First-principles data

## hexagonal La2O3 (space group P-3m1, no. 164), defect pair of an O vacancy defect and a Zr-for-La substitution, charge state +1, at the O site with 6 La neighbors at 2.73 Å
r2SCAN results
Bader charge of one La atom 4.2 Å from the defect center: 2.10 e
Bader charge of one O atom 4.2 Å from the defect center: -1.37 e
Bader charge of one La atom 4.3 Å from the defect center: 1.97 e
Bader charge of one O atom 4.3 Å from the defect center: -1.38 e
Bader charge of one La atom 4.9 Å from the defect center: 2.09 e

## lanthanum interstitial in amorphous La2Si2O7, charge: +3, configurational average over supercells
r2SCAN results
remark: a learned potential made the glass
La Bader charge, transition-state configuration of migration: 2.17 e
total spin magnetic moment at the top of the migration barrier: 0.0 μ_B
closest-atom distance from La in the transition-state configuration for migration: 2.27 Å
glass strain energy at the top of the migration barrier: 6.69 eV